Calculated properties

In4GaAl3N8 (P3m1, trigonal); BLYP (remark: doubtful: it includes the strain energy of another functional's geometry); formation enthalpy -0.58 eV per atom
ZrGe2N4 (R3m, rhombohedral), +3% [0001] uniaxial strain, lateral dimensions fixed; WC; average electron effective mass 0.11 mₑ
Pb2TaTiO6 (Fm-3m, cubic); MACE-MPA-0 (machine-learned potential); softest optical mode frequency at q = 0 (negative if unstable) -79.25 cm⁻¹
Sc2O3 (Pna21, orthorhombic); DFT (PBEsol); calculated VBM–CBM gap 4.22 eV; vs measured: Sc2O3 (Ia-3): band gap = 6.0 eV (approximate)